Simulation summary

Ra2InO3Br in P4/nmm by HSE06 -> calculated minimum direct energy gap 3.31 eV, calculated band-gap energy (incl. SOC) 2.85 eV, calculated smallest direct gap including spin–orbit coupling (SOC) 3.13 eV
Ti3O3N2 in No. 36 by r2SCAN+SOC -> spin-orbit-induced spin splitting in the valence band 0.00 meV, spin-splitting energy ΔE (CB) 2 meV
C14H32Gd2O28 in No. 2 by r2SCAN+rVV10 -> elastic stiffness C45 0.1 GPa, elastic stiffness C46 1.5 GPa, elastic stiffness C56 -0.1 GPa
Cu6WSiS8 in No. 186 by r²SCAN -> modulus of elasticity in shear 28.5 GPa, Young's modulus 75.0 GPa, Poisson's ratio σ 0.32, density ρ 4.77 g/cm^3, hydrostatic bulk modulus 67.9 GPa, A_U 0.10
indium titanium selenide InTiSe2 in No. 187 by r²SCAN -> ω_p 3.45 eV, rms Fermi velocity ⟨v_F²⟩^(1/2) 4.54 ×10⁵ m/s, ρ·λ 23.2 ×10⁻¹⁶ Ω m², plasma frequency along the direction where it is lowest 2.12 eV, ħω_p (max) 3.96 eV, best-axis ρλ 18.4 ×10⁻¹⁶ Ω m²
barium silver copper sulfide BaAgCuS2 in No. 67 by r²SCAN -> electric field gradient (EFG) V_zz at silver nuclei 1.48 ×10²¹ V/m², asymmetry parameter of the electric field gradient at Ag 0.78, electric field gradient (EFG) V_zz at barium nuclei 4.59 ×10²¹ V/m², asymmetry parameter of the electric field gradient at Ba 0.14, unsigned quadrupole coupling constant (QCC) of Ba 26.2 MHz, highest-frequency Ba NQR line 13.1 MHz
Ba-Sr-Ca compound Ba12SrCa6 in No. 148 by r²SCAN -> formation enthalpy 0.02 eV per atom
francium sodium antimonide Fr2NaSb in No. 194 by r2SCAN+rVV10 -> basal-plane hole effective mass 2.5 m_0, hole effective mass along c 7.3 m_0